First-principles data

Crystal, Space group, Theory, Transverse elastic wave velocity in the polycrystal [km s⁻¹], Debye temperature from elastic constants [K]
PdRh2PtAg2, "C2/m, #12", MACE-MPA-0 (machine-learned potential), 2.129, 283.7